At the DD-PBE0 on HSE06 geometries level, Lu on Hf's site in HfO2 (space group Pca21) (charge 0, spin 1/2, about C1 symmetry) (remark: a lower, rearranged state exists; the defect's images may have set the spin's place; the electron may be partly the host's own) shows a total net spin on hafnium atoms of -0.04 electrons, a total net spin on lutetium atoms of 0.01 electrons and a total net spin on oxygen atoms of 1.03 electrons.

According to r²SCAN on HSE06 geometries, an Au atom occupying a Ga lattice site in wurtzite GaN (space group P6₃mc, #186) (charge +1, spin 3/2, about C3v symmetry, nucleus: Au with 4 N at 2.12 Å, part of the defect and with the most spin) has a net spin within the atom's Voronoi cell of 0.793 electrons.

According to r²SCAN+rVV10, the reaction Si-N + H2 → Si-H + H-N of one molecule with one Si-N bond in vitreous Hf₂Si₂O₅N₂ (at one 1.74 Å bond picked as typical, with the attacked Si bonded to 1 O and 3 N, and the leaving N to 2 Si and 1 Hf at angles of 91° and 138° to the bond) (remark: a learned potential made the glass; other bonds change too; the attacked bond doesn't fully break) has a ZPE correction to the barrier measured from the separated reactants (free gas and empty glass) of 0.13 eV.

At the r²SCAN+rVV10 level, the band of the rock of CH3 bonded to Si (the highest in wavenumber of 3 such; 2 modes per cell) at the reacting site after the step O-H* + SiMe3(OEt) → O-SiMe2(OEt)* + CH4 on α-cristobalite SiO₂(101) surface with 4.9 single silanol groups per nm² (computational cell 1.6 nm² in area) (remark: not checked against measurements; the product may have lower forms) shows an infrared intensity per cell for polarization perpendicular to the surface of 21 km/mol.

According to HSE06 ΔSCF on r²SCAN geometries, the nearest metal to an H on metal at an O vacancy holding one H (charge -1; with two electrons trapped on metals) in amorphous In-Ga-Zn oxide (In:Ga:Zn = 4:2:3) (remark: not checked against measurements; a learned potential made the glass; some sites may ionize in a larger cell; some sites include a lasting rearrangement of the glass; most sites are probably less stable than at charge +1) has a 1σ spread of the Ga 2p core-level binding-energy shift over 8 sites where that atom is Ga of 0.27 eV.

According to B3LYP-D4/C-PCM, the transition state in the aqueous cleavage of the Si-H bond of SiH3-H by water (helped by H3PO4) (3 further explicit waters, etchant at 1 mol/L, direct path with no adduct; at this point: Si-O forms, Si-H breaks and 4 H transfers) has a silicon–hydrogen separation along the bond to the leaving group of 1.704 angstrom, a magnitude of the imaginary frequency ν‡ of 872 1/cm, a r(Si–O, forming) of 1.922 angstrom and an angle between the incoming and leaving groups at the reaction center of 176 deg.

According to DFT (PBEsol), the band of the umbrella of CH3 bonded to Al (one mode per cell) at the reacting site before the step Cl* + AlMe2* → AlMe2Cl (earlier: AlMe2Cl monomer dissociates at its bond to Cl) on Rh(111) with no preadsorbed species (computational cell 1.0 nm² in area) (remark: such values missed their lab check in r2SCAN+rVV10) has a harmonic wavenumber of 1131 1/cm.

According to rev-vdW-DF2, the reaction TiCpCl* → Ti(Cp)* + Cl* on Si/Ti-terminated C54-TiSi2(131) (axes a < b < c) (remark: this method missed its lab check) has an ETS − EIS, with the adsorbed reactant as initial state of 1.14 eV.

According to HSE06 on r²SCAN geometries, an O atom (bonded to 3 In and 1 Ga; to 3 In without the defect; 3.63 Å from the defect) at two interstitial H from a split H2 (charge 0; as one H on metal and a hydroxyl; the metals nearest to either H are In at 1.8 Å, Ga at 2.6 Å, In at 2.7 Å, In at 2.7 Å and In at 2.8 Å) in In-Ga-O in the amorphous phase (In:Ga at. ratio 2:1) (remark: such values missed their lab check; a learned potential made the glass) has a ¹⁷O quadrupole coupling constant (C_Q) of 3.27 MHz.

According to HSE06 hybrid DFT, B on Si's site next to a vacancy of Si in zinc-blende SiGe (space group F-43m) (an ordered alloy, net spin 1 μB at charge -2 and 0 μB at charge -3) (remark: the spin is unsure; the same atoms are lower as another defect; the pair isn't bound at some charges) has a mass-weighted displacement ΔQ between charge states -2 and -3 of 3.57 amu^½ Å and a maximum ionic displacement between the -2 and -3 charge states of 0.23 angstrom.

According to LAK, Ti on Si's site in a stack of amorphous HfO2 and amorphous SiO2 between TiN(001) electrodes with 1.7 more O per nm² (2.8 Å from the electrode's outer plane at interface 2 (with the amorphous SiO2), at a site bonded to 4 O, 8.6×10¹³ per cm²) (remark: one site in one model; not checked against measurements) has a formation energy at the electrode's Fermi level (against hcp Ti and Si) of -0.78 eV.

According to optB88-vdW on rev-vdW-DF2 geometries, an ordered monolayer of the thiol C18H38S (R-SH → RS* + ½ H2, R = octadecyl) on bare (110)-oriented copper surface (surface density 3.72 molecules per nm², 1 in each cell) (remark: this kind of calculation missed its lab check; without the metal adatoms that real thiolates bind; such changes were mostly too negative; noisy by about 0.05 eV; a thicker slab binds a little more weakly) has a work function change upon coating of -0.65 eV.

At the PBE0-D3(BJ)//ωB97X-D3(BJ) level, the gas-phase ligand exchange SiH2I2 + In(CH3)3 → SiHI2CH3 + InH(CH3)2 (remark: not checked against measurements; part of the path wasn't followed, so the barrier may be higher) shows an enthalpy of the singlet transition state relative to the separated reactants at 298 K of 61.0 kJ/mol.

At the DFT (PBEsol) level, a single Ga_ad on Si(111) with all top-layer Si atoms singly H-terminated (remark: the same calculation in r2SCAN+rVV10 missed its lab check on metal adatoms) shows an adsorption energy relative to the free atom (negative = bound) of -1.262 eV.

At the ωB97M-V/SMD//B3LYP-D4 level, the aqueous reaction SiF₃-NHSiH₃ + F⁻ (Si–N cleavage, SiN_x cluster model) (with 4 extra explicit water molecules and 1 M etchant, via an associative route) (remark: this method missed its lab check) shows a ΔG(separated reactants → reactant complex) at 25 °C of 16.3 kJ/mol, a ΔG of TS1 for Si-F bond formation at 25 °C with respect to the separate reactants of 21.7 kJ/mol, a relative Gibbs energy of intermediate 1 (adduct, 25 °C, separated reactants = 0) of -36.9 kJ/mol, a G_rel(TS2) at 25 °C (Si–O bond making, isolated reactants = 0) of -5.8 kJ/mol, a relative free energy at 25 °C of the adduct formed as the second intermediate, with the sum of the isolated reactants set to zero of -8.2 kJ/mol and a Gibbs free energy of TS3 (2 H transfers) relative to the separated reactants at 25 °C of 8.9 kJ/mol.

According to r2SCAN meta-GGA, B at a vacancy trap on the Nb sublattice of Nb₄N₃ (space group I4/mmm, #139) (B–vacancy complex on the most favourable inequivalent Nb site, 5-fold Nb coordination, with vacancy formation, B drawn from B₂H₆ giving off H₂, Nb reservoir the pure element) (remark: not checked against measurements; a site further from the vacancy may bind it more) has a dissolution energy neglecting zero-point vibrations of 0.95 eV and a ZPE-corrected solution energy of 0.62 eV.

At the harmonic transition-state theory on r²SCAN+rVV10//rev-vdW-DF2 level, conversion of the ring species cyclo[C(CCH₃)CHCHCHCH]* to cyclo[C(CCH₂)CHCHCHCH]* with release of H* onto Co/Si-terminated CoSi₂(110) (remark: the same calculation in rev-vdW-DF2 missed its lab check on barriers) shows a base-10 logarithm of the per-site reverse rate constant in s⁻¹ at 300 °C and unit coverages of 10.5.

According to r2SCAN meta-GGA, a Zn atom (neighbours O at 1.98, 1.99, 2.07 and 2.30 Å; H at 1.65 Å; nearest metal Zn at 2.61 Å; 1.65 Å from the defect) at interstitial H (charge -1; as H on metal; nearest metals Zn at 1.7 Å, Zn at 1.7 Å, Ga at 2.9 Å, Zn at 3.1 Å and Ga at 3.4 Å) in a-InGaZnO (In:Ga:Zn = 1:3:6) (remark: not checked against measurements; a learned potential made the glass; usually not the lowest form at this charge; without the cell's charged background, about 0.2 eV higher per unit of positive charge; with the core hole its sign may differ) has an initial-state ΔBE(Zn 1s) vs. the Zn mean in the defect-free film of 0.10 eV and a ΔEB(Zn 1s, initial state) with respect to the same site in the defect-free cell of -0.07 eV.

According to r²SCAN+rVV10, the band of the symmetric Hf-Cl stretch of Cl bonded to Hf (one mode per cell) at the reacting site after the step HfCl4 → HfCl3* + Cl* on WO₃(001) (monoclinic, clean surface) (computational cell 1.1 nm² in area) (remark: not checked against measurements; the product may have lower forms; less sure, as it couples to atoms that were held) has an infrared intensity per cell for polarization perpendicular to the surface of 23 km/mol.

At the RPBE//r²SCAN+rVV10 level, ruthenium (10-10) surface, bare before adsorption, with 1.1 × 10¹⁴ F atoms/cm² adsorbed (periodic surface cell, 0.92 nm² in area) (remark: r2SCAN+rVV10 missed its lab check on level shifts; r2SCAN+rVV10's magnetism here may be an artefact) shows a work function (WF) of 4.88 eV and a work function change upon surface modification of 0.31 eV.

At the DD-RSH-CAM level, a Cd atom occupying a Zn lattice site in Zn₇MgSe₈ (space group F-43m, #216) (ordered alloy, Wyckoff position 4b, coordinated by 4 Se at an average distance of 2.47 Å) shows an only stable charge state q of 0.00 e.

At the HSE06-D3(BJ)//r²SCAN+rVV10 level, the etch step (*Si)3CH + F(g) → (*Si)3C• + HF(g) (F• taking H) on 4H-SiC(000-1):H (1 ML, one H per top C atom) (periodic surface cell, 0.98 nm² in area) (remark: this method missed its lab check on barriers; no saddle was found; on the hexagonally stacked one of this polytype's two terraces; semilocal DFT tends to lower or remove radicals' barriers; the barrier from the intact adsorbed state is unknown) shows an effective activation energy Ea,eff (largest uphill climb from any state to a later one, desorption included) of 0.41 eV.

At the PBEsol on rescaled r²SCAN geometries level, (10-10) cleavage through a layer of substitutional F on N sites in TaN (space group P-6m2, #187) (WC structure type, 2.95 F/nm² = 1 per 4 primitive 2D cells, no net cell charge, interplanar spacing at the cut 1.70 Å, terminations N and Ta on the two faces) (remark: not checked against measurements; may be of another magnetic state; the clean faces are a reconstruction, which may need heat to form) shows a change in relaxed work of separation per F atom (bulk-to-surface segregation energy, negative if embrittling) of -4.60 eV, a relative shift of the relaxed separation work from the pure-crystal value of -52.3 % and a relaxed work of separation W_sep (both surfaces combined) of 2.00 J/m^2.

According to r²SCAN-D4/SMD//B3LYP-D4 with no outer waters, the ligand-exchange reaction [Cu(H₂O)₄]⁺ + C₆H₁₈N₄ → [Cu(C₆H₁₈N₄)]⁺ + 4 H₂O in aqueous solution (ligand, in any protonation state: triethylenetetramine) (remark: the same calculation in ωB97M-V/SMD missed its lab check; the method's mean absolute error on like measurements is 10.1 log units) has a log K for binding at 25 °C of 25.0.